Computed values

R-3m Ti5Al2C3(0001)/Fm-3m Co2FeAl(111)
functional: r2SCAN+rVV10
ideal work of separation: 4.53 J/m^2
minimum interfacial distance: 2.34 Å
work function of Ti5Al2C3 minus that of Co2FeAl: 0.323 eV

C2/m BiS2(10-1)/Fm-3m CaF2(111)
functional: r2SCAN+rVV10
ideal work of separation: 0.369 J/m^2
minimum interfacial distance: 2.75 Å
interfacial dipole: 0.556 eV

Pm-3m VIr3(100)/Fm-3m NdSe(100)
functional: r2SCAN+rVV10
ideal work of separation: 2.73 J/m^2
minimum interfacial distance: 2.87 Å
work function of VIr3 minus that of NdSe: 2.56 eV

Pnma PbCl2(100)/P4mm BaTiO3(100)
functional: r2SCAN+rVV10
ideal work of separation: 0.870 J/m^2
minimum interfacial distance: 2.34 Å
interfacial dipole: 0.846 eV

Im-3m Na(110)/P63/mmc TiSe(10-10)
functional: r2SCAN+rVV10
ideal work of separation: 0.686 J/m^2
minimum interfacial distance: 2.86 Å
work function of Na minus that of TiSe: -1.03 eV

R-3c Al2O3(01-12)/F-43m BAs(110)
functional: r2SCAN+rVV10
ideal work of separation: 1.10 J/m^2
minimum interfacial distance: 1.50 Å
interfacial dipole: -1.75 eV

P-31m PbSb2O6(11-20)/I-42d CuGaS2(103)
functional: r2SCAN+rVV10
ideal work of separation: 1.32 J/m^2
minimum interfacial distance: 1.70 Å
interfacial dipole: -1.14 eV

Cmce Ga(001)/F-43m GaAs(110)
functional: r2SCAN+rVV10
remark: this method failed a lab check: work of separation
ideal work of separation: 0.821 J/m^2

Sb(0001) on C-ended WC(0001) (tungsten carbide structure)
functional: r2SCAN+rVV10
ideal work of separation: 1.65 J/m^2
metal–substrate work of adhesion W_a (not exceeding 2σ_metal): 0.601 J/m^2
wetting angle θ: 0 deg
interlayer distance at the interface: 1.69 Å

Pm-3m LaMg(110)/C2/m Hf2Te(001)
functional: r2SCAN+rVV10
ideal work of separation: 1.53 J/m^2
minimum interfacial distance: 2.98 Å
work function of LaMg minus that of Hf2Te: -0.142 eV

Cm InGa3N4(010) [wurtzite (11-20)]/F-43m AlP(100)
functional: r2SCAN+rVV10
ideal work of separation: 2.20 J/m^2
minimum interfacial distance: 1.85 Å
interfacial dipole: -0.254 eV

Fm-3m GdSb(100) on Fm-3m Cu(111), fit 2
functional: r2SCAN+rVV10
ideal work of separation: 1.90 J/m^2
minimum interfacial distance: 2.61 Å
work function of GdSb minus that of Cu: -0.806 eV

P4/mmm TaRu(111)/Pnma BaCu2S2(100)
functional: r2SCAN+rVV10
remark: this method failed a lab check: work of separation
ideal work of separation: 3.37 J/m^2

R-3m CuCrO2(1-102)/C2/m Ga2O3(100)
functional: r2SCAN+rVV10
ideal work of separation: 1.97 J/m^2
minimum interfacial distance: 1.94 Å
interfacial dipole: -0.0699 eV

I4/mmm RbAgO(101)/P-31m SrSb2O6(10-11)
functional: r2SCAN+rVV10
ideal work of separation: 0.755 J/m^2
minimum interfacial distance: 1.97 Å
interfacial dipole: -2.30 eV

Pa-3 PtP2(110)/P63/mmc WSe2(0001), coincidence cell 2
functional: r2SCAN+rVV10
ideal work of separation: 0.342 J/m^2
minimum interfacial distance: 2.84 Å
interfacial dipole: 0.422 eV

P63mc CdSe(10-10)/Fm-3m BaTe(100)
functional: r2SCAN+rVV10
ideal work of separation: 0.439 J/m^2
minimum interfacial distance: 2.85 Å
interfacial dipole: 1.12 eV

R-3m NaErS2(0001)/P-3m1 Ag2BaS2(0001)
functional: r2SCAN+rVV10
ideal work of separation: 0.994 J/m^2
minimum interfacial distance: 2.45 Å
interfacial dipole: -3.38 eV

Pca21 HfO2(100)/R-3m Sb2Te2Se(0001)
functional: r2SCAN+rVV10
ideal work of separation: 0.268 J/m^2
minimum interfacial distance: 3.12 Å
interfacial dipole: 0.299 eV

Fm-3m Cu(111)/Pnnm CaBr2(010), coincidence cell 2
functional: r2SCAN+rVV10
remark: this method failed a lab check: work of separation
ideal work of separation: 0.526 J/m^2

Fm-3m Al(100)/I-43d Bi4Si3O12(110), coincidence cell 2
functional: r2SCAN+rVV10
remark: this method failed a lab check: work of separation
ideal work of separation: 1.12 J/m^2

P4/mmm K2PtCl4(100) on R-3m La2GeI2(0001), fit 2
functional: r2SCAN+rVV10
ideal work of separation: 0.149 J/m^2
minimum interfacial distance: 3.41 Å
interfacial dipole: -0.689 eV

Fm-3m Li2O(111)/F-43m InP(111)A, coincidence cell 2
functional: r2SCAN+rVV10
ideal work of separation: 0.586 J/m^2
minimum interfacial distance: 2.38 Å
interfacial dipole: -1.87 eV

Pm-3m NdHg(100)/Fm-3m LaSe(100)
functional: r2SCAN+rVV10
ideal work of separation: 1.28 J/m^2
minimum interfacial distance: 2.98 Å
work function of NdHg minus that of LaSe: 0.781 eV